Crystal	Symmetry	Functional	E_mix (ref. ScNaV2O7 and ScNaNb2O7, both C2) [meV per atom]
triclinic VNbNaScO7	No. 1	HSE06 hybrid DFT	9.321